First-principles data

| Formula | Symmetry | Method | Reflectivity at 450 nm [%] | Reflectivity at 550 nm [%] | Reflectivity at 633 nm [%] | Reflectivity at 650 nm [%] |
|---|---|---|---|---|---|---|
| Ga1 Mn2 Ta1 | P4/mmm | DFT (r2SCAN) | 52 | 50 | 49 | 50 |
| Hg3 Tb1 | P63/mmc | DFT (r2SCAN) | 58 | 63 | 71 | 72 |